DFT results

compound  space group  method  c-axis hole effective mass [m_0]  b-axis hole mass m_h,b [m_0]  effective hole mass parallel to a [m_0]
C5H9DyN2O8  C222_1  r2SCAN+rVV10  2.7  16  22